C6H5BrN2O [P21/c] by r2SCAN+rVV10 => electron occupation of the 2p subshell per carbon atom 2.6, VBM-referenced center of mass of the occupied C 2p partial DOS -4.95 eV, electron occupation of the 1s subshell per hydrogen atom 0.6, VBM-referenced center of mass of the occupied H 1s partial DOS -6.31 eV, electron occupation of the 2p subshell per oxygen atom 4.7, VBM-referenced center of mass of the occupied O 2p partial DOS -2.64 eV